Computed values

hybrid DFT (HSE06) predicts that HfZrNb3MoN6 (Amm2) (remark: doubtful: it includes the strain energy of another functional's geometry) has an energy of mixing from Hf2Nb3MoN6 and Zr2Nb3MoN6 in the Amm2 structure of 1.632 meV/atom.